Computed values

α-cristobalite SiO2(101) with 4.9 Q3 silanols (single Si-OH) per nm², reaction O-Hf(NEt2)3* + NH3 → O-Hf(NH2)(NEt2)2* + HNEt2 (co-reactant's ligand exchange; following O-H* + Hf(NEt2)4 → O-Hf(NEt2)3* + HNEt2; the grafted Hf is bonded to one O and one OH of the surface), periodic surface cell, 1.63 nm² | rev-vdW-DF2//r2SCAN+rVV10 (remark: r2SCAN+rVV10 missed its lab check on barriers; a higher saddle may lie on the way; a lower path may exist) | Ea from the adsorbed state 1.11 eV | TS energy vs. separated reactants 0.46 eV | Eb,rev referenced to the adsorbed products 0.51 eV
otherwise clean 2×1-reconstructed Si(001) under an in-plane strain of +3.0%, reaction H* + H* → H2(g) (recombinative desorption) at neighbouring atoms of two dimers in one row (Si-H and Si-H), periodic surface cell, 2.51 nm² | HSE06-D3(BJ)//r2SCAN+rVV10 (remark: r2SCAN+rVV10 missed its lab check on barriers; a bare dimer is flat rather than buckled in some state; on this stretched face a flat dimer may be lower) | forward reaction barrier, Ea,fwd 2.23 eV | Eb,rev referenced to the adsorbed products 0.25 eV
a-Si3N4 surface bearing 4.3 NH2 groups and 4.3 NH groups per nm², reaction CHO2* + H* → H2 + CO2* at a full inhibitor layer of HCOOH (bound by HCOOH + NH2* → CHO2* + NH3; 4.3 per nm²), simulation cell cross-section 1.16 nm² | HSE06-D3(BJ)//r2SCAN+rVV10 (remark: r2SCAN+rVV10 missed its lab check on layers' densities and losses; its edge-sharing tetrahedra may be unusually reactive; one patch of a glass that a learned potential made; the slab has a lower form) | activation energy (E_act) 3.80 eV | reaction energy after desorption of the gaseous product 2.07 eV
Si0.5Ge0.5(100), with OH on each dimer's Si and H on its Ge, on alternate sides of the row, reaction aniline → NHPh* + H* (by N-H scission, opening one of the surface's Si-Ge bonds), 1.22 nm² cell | ωB97M-V//r2SCAN+rVV10 (remark: r2SCAN+rVV10 missed its lab check on barriers; a higher saddle may lie on the way; one random arrangement of the alloy) | activation barrier relative to the adsorbed state 0.90 eV | apparent activation energy relative to the separated reactants 0.11 eV